DFT results

rock-salt SiC [Fm-3m] was studied in GFN1-xTB (tight binding), where its energy relative to the R3m phase equals 826.6 meV per atom.